Calculated properties

Task: estimate the r2SCAN-D4/SMD//B3LYP-D4 result for the aqueous cleavage of the V-O bond of VO(OH)2-OVO(OH)2 (a cluster model of V2O5) by HF with H3O⁺ (3 further explicit waters, etchant at 1 mol/L, its parts already together, a path on which the metal first binds the new group) (remark: this method missed its lab check; the metal has fewer neighbors than in many solids, so may react far more easily than its film; the metal may hold too few waters; ωB97M-V's barriers on metals are below measured ones; forms with a further bridge, which can be much lower, were left out).
Answer: Gibbs energy of activation at 25 °C taken as the largest increase from the reactants or any preceding minimum 50.3 kJ/mol and log10(k$_{Eyring}$/s⁻¹) per bond at 25 °C with 1 mol/L pre-associated etchant 4.0

Q: What does one-shot HSE06 on r2SCAN+rVV10 orbitals and geometries give for a free-standing (101) film of 6 cation layers cut from polar orthorhombic (Pca21) HfO2 (polar axis c, with 3 H2O taken up on each face and 1 × (H⁺ taken off on the positive face and H⁺ added on the negative face) per 36 Å² cell) (remark: not checked against measurements)?
A: The surface energy per unit area (mean of both faces, relative to the crystal and free H2O at 0 K) is -0.03 J m⁻², the ΔE vs. bulk m-phase (P21/c) and free H$_{2}$O at 0 K is 60.9 meV per cation, the E(parent bulk) − E(monoclinic P21/c bulk) is 71.9 meV per cation and the reaction energy ΔE$_{rxn}$ for H$_{2}$O uptake (per cell, bare-film reference, negative if downhill) is -8.913 eV.